Calculated properties

According to r²SCAN, Ca3Ga3NbSi2O14 (P321) has a shear modulus G of 39.5 GPa, an elastic modulus (E) of 106 GPa, a Poisson's ratio of 0.34, a density ρ of 4.13 g/cm3, a bulk modulus of 109 GPa and a universal anisotropy index A^U of 0.42. Experiment gives it a density of 4.15 g/cm³ (langasite type, single crystal, 298 K).